Computed values

compound; symmetry; method; result
TiTa2; No. 139; r2SCAN meta-GGA; "maximum local magnetic moment 0.81 μB; spontaneous magnetization 0.00 T; absolute DOS spin polarization at E_F 0.00 %; E(lowest non-FM order) − E(FM) -24 meV per magnetic atom"
Ca3SnV4(PO4)8; No. 8; r2SCAN+U; "maximum local magnetic moment 0.80 μB; spontaneous magnetization 0.00 T; E(lowest non-FM order) − E(FM) -2 meV per magnetic atom"
CuMg24Zn7Te32; No. 111; r2SCAN+rVV10; "maximum local magnetic moment 0.28 μB; spontaneous magnetization 0.00 T; E(lowest non-FM order) − E(FM) -1 meV per magnetic atom"
FeCo6Ga3; No. 11; r2SCAN meta-GGA; "maximum local magnetic moment 3.04 μB; spontaneous magnetization 1.13 T; absolute DOS spin polarization at E_F 25 %; E(lowest non-FM order) − E(FM) 19 meV per magnetic atom"